Simulation summary

r²SCAN on HSE06 geometries gives nickel on the lanthanum site (Ni_La) in hexagonal lanthanum oxide (space group P3̄m1, no. 164) (q = +1, S = 2, approx. Cs point group) (remark: a lower, rearranged state exists) a combined contribution of all lanthanum atoms to the net spin magnetisation of 0.02 electrons, a combined contribution of all nickel atoms to the net spin magnetisation of 1.97 electrons and a combined contribution of all oxygen atoms to the net spin magnetisation of 2.02 electrons. r²SCAN with a full core hole predicts that an O atom (of a hydroxyl; neighbours Zn at 2.12 Å (which has 4 O), In at 2.29 Å (5 O), In at 2.60 Å (6 O); H at 0.986 Å; 0.99 Å from the defect) at interstitial H (charge +1; as a hydroxyl; nearest metals Zn at 2.6 Å, Zn at 2.6 Å, In at 2.8 Å, In at 2.9 Å and Ga at 3.2 Å) in InGaZnO₄ (amorphous, low density, 5.24 g/cm³) (remark: such values missed their lab check; a learned potential made the glass) has an O K-edge XAS onset shift vs. the same atom in the defect-free structure of 1.42 eV and a shift of the intensity-weighted mean energy of the O K-edge absorption vs. the same atom with the defect absent of 0.75 eV.